[DFT-HSE06] cubic diamond (carbon), substitutional W (WC), neutral defect with 2 unpaired electrons (remark: from a small supercell, whose images affect the defect strongly): separation between the tungsten atom and each of its 4 nearest carbon atoms = 1.86 angstrom, harmonic tungsten–carbon stretch constant for the 4 closest carbon atoms = 37.8 eV/Å²